Calculated properties

Calculations on gaseous SnMe2(SiH3) (name: dimethyl(silyl)tin) with binary-encounter-Bethe (BEB) theory on G0W0 levels//ωB97X-D3(BJ) (remark: not checked against measurements) yield an E(σ_max) for electron-impact ionization of 59 eV. Calculations on Ge on the Al site next to Mg on the Al site in alpha-Al2O3 (charge -1, spin 1/2, about C3 symmetry, nucleus: Mg with 6 O at 1.95 to 2.11 Å, part of the defect, 2.72 Å from the atom with the most spin) with r2SCAN on HSE06 geometries (remark: this charge is never the stable one; the isotropic part lacks core polarization) yield an isotropic HFCC of magnesium-25 of 0.38 MHz and an axial component b of the ²⁵Mg hyperfine tensor (A∥ = A_iso + 2b) of -0.10 MHz. Calculations on Sb on the Ga site in cubic GaP (charge -1, spin 1/2, about C3v symmetry, nucleus: P with 4 Ga at 2.34 to 2.36 Å, 5.51 Å from the atom with the most spin, mean of 3 alike) with DD-PBE0 on HSE06 geometries (remark: the isotropic part lacks core polarization) yield a ³¹P Fermi contact hyperfine constant of 51.1 MHz and a dipolar ³¹P hyperfine coupling T (A∥ = A_iso + 2T) of 2.72 MHz. With harmonic transition-state theory on rev-vdW-DF2, we obtain for the reaction NbF5* → NbF4* + F* on Si-terminated NbSi2(10-12) precovered with 9.8 H per nm² (1.53 nm² cell) (remark: this method missed its lab check on clean surfaces' barriers; it may split as it lands; the layer rearranges into a higher form than its reference, and a lower one may exist; may be too fast, as any rise to the separated fragments isn't counted) a log10 of the forward rate coefficient in s⁻¹ at 200 °C of 7.0, a log10 of the forward rate coefficient in s⁻¹ at 300 °C of 7.8 and a log10 of the forward rate coefficient in s⁻¹ at 400 °C of 8.3. With B2GP-PLYP-D3(BJ)//ωB97X-D3(BJ), we obtain for PH2(NiPr2) → PH(NiPr2) + H (gas phase) (remark: not checked against measurements) a bond cleavage energy at 0 K of 2.97 eV. With r2SCAN+rVV10, we obtain for the band of the symmetric C-H stretch of CH3 bonded to N (one mode per cell) at the reacting site after the step SiMe3(NMe2) → SiMe3* + NMe2* on bare InP(110) surface (1.5 nm² cell) (remark: not checked against measurements; the product may have lower forms) an IR intensity per cell from the dynamic dipole normal to the surface of 0.0 km/mol. Calculations on a vacancy on Te's site in ZnTe in F-43m (charge +2, no free-carrier scattering, 1e20 defects/cm³) with HSE06 (partly with r2SCAN force constants) + T-matrix and Boltzmann transport (remark: the same calculation in r2SCAN missed its lab check on dopants that give free carriers; the defect's scattering is probably a little low; a lower structure may have been missed; this charge state may not be the stable one) yield a lattice contribution to the thermal conductivity at 200 K of 7.98 W m-1 K-1, a lattice contribution to the thermal conductivity at 400 K of 5.28 W m-1 K-1 and a lattice contribution to the thermal conductivity at 600 K of 3.97 W m-1 K-1. Calculations on the gas-phase abstraction Ni(EtCp)2 + CH3 → Ni(cyclo[C(CH2CH2)CHCHCHCH])(EtCp) + CH4 with PBE0-D3(BJ)//ωB97X-D3(BJ) (remark: the same calculation in ωB97M-V missed its lab check on activation energies; spin-contaminated) yield a doublet TS enthalpy relative to isolated reactants (T = 298 K) of 39.1 kJ mol⁻¹. With rev-vdW-DF2, we obtain for the reaction Ru(dmbd)(CO)3* → Ru(CO)3* + dmbd* on Al-terminated RuAl(100) precovered with 6.2 CH3 per nm² (1.61 nm² cell, dmbd: 2,3-dimethylbutadiene) (remark: a lower path may have been missed; DFT didn't follow the whole path) a r(Ru···C) of the scissile bond in the transition structure of 2.99 Å, a ν_imag of the transition state (magnitude, slab frozen) of 70 1/cm, a q_ads(TS), net Bader charge of -1.56 e and a zero-point energy correction to the forward activation energy of -0.07 eV. Calculations on SiH2CH3/PtSi(011) (b < a < c setting, Si-terminated) with 17.7 Pt/nm² preadsorbed (1.58 nm² cell) with rev-vdW-DF2 (remark: this method missed its lab check on clean surfaces; an adsorbed state may be short-lived) yield a formation energy (gas-phase references: CH4, SiH4, H2) of -0.91 eV and a ΔE_ads relative to the clean surface (positive = weaker adsorption) of -0.13 eV. With harmonic transition-state theory on optB88-vdW//rev-vdW-DF2, we obtain for the splitting of surface-bound WOCl4 into adsorbed WCl4 and one oxygen adatom on the silicon-terminated (112) face of tetragonal WSi2 precovered with 18.5 tungsten atoms per square nanometer (1.24 nm² cell) (remark: the same calculation in rev-vdW-DF2 missed its lab check on clean surfaces' barriers; an adsorbed state may be short-lived; it may split as it lands; the barrier may be far too high, as the path may not begin at the reactant's lowest pose; the saddle has no imaginary mode on a rigid slab; the layer is metastable; may be too fast, as any rise to the separated fragments isn't counted; further bonds break past the saddle) a log10 of the forward rate coefficient in s⁻¹ at 200 °C of 6.0, a log10 of the forward rate coefficient in s⁻¹ at 300 °C of 7.2 and a log10 of the forward rate coefficient in s⁻¹ at 400 °C of 8.0. With HSE06-D3(BJ)//r2SCAN+rVV10, we obtain for the reaction O-H* + O-AlMe(OiPr)* → (O)2Al(OiPr)* + CH4 (later ligand exchange; following O-H* + AlMe2(OiPr) → O-AlMe(OiPr)* + CH4; the grafted Al is bonded to two O of the surface) on amorphous InGaZnO4 with 6.9 OH groups per square nanometer (1.16 nm² cell) (remark: r2SCAN+rVV10 missed its lab check on barriers; one patch of a glass that a learned potential made; the ligand first passes to the surface, so it's no direct exchange) a ΔE‡ (largest minimum-to-saddle-point energy rise) of 2.06 eV. Calculations on perovskite (SrTiO3)_8 containing 4 Sr-site Ca and 4 Ti-site Hf (one quasi-random cell, stress-free, space group P1, pseudocubic axes a ≤ b ≤ c, single domain at 0 K and fixed strain) with PBEsol (remark: the same calculation in r2SCAN+rVV10 missed its lab check; the perovskite cell's tilts and polarity may come from its cation order; the cell is polar, so this may be a frozen ferroelectric's response; omits the quantum motion that keeps real SrTiO3 non-polar) yield a lowest principal static k-value of 47.1, a second-largest principal static dielectric constant of 53.1 and a maximum principal static relative permittivity of 79.8. With r2SCAN+rVV10, we obtain for the band of the symmetric W-F stretch of F bonded to Ru and W (one mode per cell) at the reacting site before the step WF4* → WF3* + F* (earlier: WF6 dissociates at its bond to F, then the fragment gives F to the face) on adsorbate-free Ru(0001) (1.0 nm² cell) an average length of the stretching bonds of 1.938 Å and a bond-projected interatomic force constant in Cartesian coordinates of 15.7 eV/Å². With DD-PBE0 on HSE06 geometries, we obtain for Li on the Al site next to a N vacancy defect in wurtzite AlN in P6_3mc (charge -2, spin 1/2, about Cs symmetry, nucleus: N with 4 Al at 1.88 to 1.92 Å, 1.92 Å from the atom with the most spin, mean of 2 alike) an a_iso(¹⁴N) of 16.1 MHz, a ¹⁴N dipolar HFCC A_dip (A∥ = A_iso + 2A_dip) of 1.26 MHz, a quadrupolar coupling constant CQ for nitrogen-14 of 0.10 MHz and a ∫(ρ↑ − ρ↓) dV over the atom's Voronoi cell of 0.030 electrons. With r2SCAN on HSE06 geometries, we obtain for a N substitutional next to the O interstitial in diamond-cubic Ge in Fd-3m (at the measured lattice, charge 0, spin 1/2, about C1 symmetry, nucleus: N with 3 Ge at 1.92 to 1.97 Å, part of the defect, 3.03 Å from the atom with the most spin) a quadrupolar coupling constant CQ for nitrogen-14 of -3.56 MHz and a ∫(ρ↑ − ρ↓) dV over the atom's Voronoi cell of 0.100 electrons. Calculations on the surface reaction TiCl4* + Al* ⟶ TiCl3* + AlCl* over Al-terminated Al3Ti(110) with 17.1 nm⁻² of preadsorbed Al (1.4 nm² cell) with r2SCAN+rVV10//rev-vdW-DF2 (remark: the same calculation in rev-vdW-DF2 missed its lab check on clean surfaces' barriers; includes a transfer of charge that depends on the cell, and is probably overstated; the surface itself rearranges; the layer rearranges into a higher form than its reference, and a lower one may exist; the path may rise further; only an estimate, as no saddle converged) yield an activation barrier with respect to the separately adsorbed reactants of 0.07 eV. With ωB97M-V//ωB97X-D3(BJ), we obtain for the gas-phase dissociation Ti(SiH3)(NMe2)3⁻ → Ti(NMe2)3 + SiH3⁻ (remark: not checked against measurements) a ΔE_diss(0 K) of 1.89 eV. Calculations on an O atom (bonded to 2 In and 2 Ga; 2.81 Å from the defect) at an O vacancy (charge 0; the missing O was bonded to 1 In and 2 Ga; nearest metals In at 1.4 Å, Ga at 1.8 Å, Ga at 2.3 Å, In at 3.5 Å and In at 3.5 Å) in amorphous In-Ga-Zn oxide (In:Ga:Zn = 3:1:1) with LAK on r2SCAN geometries (remark: such values missed their lab check; a learned potential made the glass; it may ionize in a larger cell) yield a ¹⁷O quadrupole coupling constant (C_Q) of 2.56 MHz. Calculations on Gd on the Si site in α-Si3N4 in P31c (on the 6c site with 4 N neighbours at a mean 1.74 Å) with DD-RSH-CAM (remark: this charge state isn't settled) yield a nearest-neighbour Gd–N distance, charge state -3 of 2.15 Å, a displacement of Gd from the lattice site in charge state -3 of 0.35 Å, a nearest-neighbour Gd–N distance, charge state -5 of 2.16 Å and a displacement of Gd from the lattice site in charge state -5 of 0.91 Å. With r2SCAN + T-matrix and Boltzmann transport, we obtain for B on the In site in bixbyite In2O3 (C2-symmetric In site, charge +3, 1 unpaired electron, B relaxed off the site, no free-carrier scattering) (remark: this method missed its lab check on dopants that give free carriers; the defect's scattering is probably a little low; leaves out scattering by the defect's spin or reorientation; rough, as it's largely extrapolated to long waves) a 300 K lattice thermal conductivity at a defect density of 1E21 cm-3 of 4.94 W m-1 K-1. With PBEsol, we obtain for the band of the Si-Si stretch of SiH2 bonded to two Si (mixed with the Si-Si stretch of SiH3 bonded to Si; one mode per cell) at the reacting site after the step Si2H6(g) → Si2H5* + H* (at two neighbouring top atoms (bare Si and bare Si)) on otherwise H-terminated Si(111) (1.2 nm² cell) (remark: the product may have lower forms) a harmonic frequency of 464 1/cm. Calculations on Bi at the coincidence-lattice interface between Cu(111) and Si-terminated 3C-SiC(111) (substituting on the most compressed Cu site, one solute atom per 0.72 nm², matched at 13:9 surface cells, rotated by 13.9°, SiC strained by -1.4% and -1.4%) with r2SCAN (remark: not checked against measurements; an idealized interface, with no sites tried inside the SiC) yield an E_seg relative to a substitutional site in bulk Cu (negative if bound) of -0.02 eV. With r2SCAN, we obtain for cubic VN in Fm-3m (in shear on (110) along [1-10], other stresses relaxed) (remark: in r2SCAN the structure is unstable, or nearly so, even before it's strained; run without spin, though a magnetic state lies lower at the highest stress) a volume strain εV under 21% applied shear strain of 6.1 %, a volume strain εV under 24.5% applied shear strain of 7.9 % and a volume strain εV under 28% applied shear strain of 9.7 %.